| crystal | method | remark | result |
|---|---|---|---|
| Na(100) on top of SrNbO₃(010) | r2SCAN+rVV10 | - | interfacial work of separation 0.969 J m⁻²; shortest nearest-neighbor distance across the interface 2.53 Å; contact potential difference V_CPD 0.722 eV |
| MoGe₂(001) on top of Cu(100), lattice match 3 | r2SCAN+rVV10 | - | interfacial work of separation 2.87 J m⁻²; shortest nearest-neighbor distance across the interface 2.33 Å; contact potential difference V_CPD -0.376 eV |
| NaInSe₂(101̄4) on top of SrHCl(001) | r2SCAN+rVV10 | - | interfacial work of separation 0.577 J m⁻²; shortest nearest-neighbor distance across the interface 2.67 Å; dipole potential step across the interface -0.140 eV |
| P63/mmc Co(0001) on Fm-3m Pt(111) | r2SCAN+rVV10 | - | interfacial work of separation 4.54 J m⁻²; shortest nearest-neighbor distance across the interface 2.44 Å; contact potential difference V_CPD -0.628 eV |
| CrB(010) on top of TiN(100) | r2SCAN+rVV10 | - | interfacial work of separation 5.64 J m⁻²; shortest nearest-neighbor distance across the interface 1.95 Å; contact potential difference V_CPD 1.25 eV |
| Ru(0001) on top of MgSe(100), lattice match 2 | r2SCAN+rVV10 | this method failed a lab check: work of separation | interfacial work of separation 1.50 J m⁻² |
| Sn(101) on top of IrO₂(100), lattice match 2 | r2SCAN+rVV10 | - | interfacial work of separation 2.58 J m⁻²; shortest nearest-neighbor distance across the interface 2.08 Å; contact potential difference V_CPD -2.00 eV |
| La(111)/TiAl-terminated antiperovskite-type Ti₃AlC(001) | r2SCAN+rVV10 | - | interfacial work of separation 2.13 J m⁻²; adhesion work (no more than twice the surface energy of the metal) 1.70 J m⁻²; equilibrium wetting angle θ_eq 0 deg; interfacial distance 2.60 Å |
| Fm-3m HfO2(111) on Fm-3m PbS(100) | r2SCAN+rVV10 | - | interfacial work of separation 0.524 J m⁻²; shortest nearest-neighbor distance across the interface 2.60 Å; dipole potential step across the interface 0.777 eV |
| HfB₂(101̄1) on top of ZrB₂(101̄1) | r2SCAN+rVV10 | - | interfacial work of separation 6.57 J m⁻²; shortest nearest-neighbor distance across the interface 1.83 Å; contact potential difference V_CPD 0.214 eV |
| K₂SiF₆(110) on top of NaCl(110), lattice match 2 | r2SCAN+rVV10 | - | interfacial work of separation 0.417 J m⁻²; shortest nearest-neighbor distance across the interface 2.68 Å; dipole potential step across the interface -0.887 eV |
| AlB₂(0001) on top of ScS(100) | r2SCAN+rVV10 | - | interfacial work of separation 2.36 J m⁻²; shortest nearest-neighbor distance across the interface 2.42 Å; contact potential difference V_CPD 2.74 eV |